First-principles data

hexagonal LaIrP (P6₃/mmc)
functional: SCAN
formation energy: -1.3 eV per atom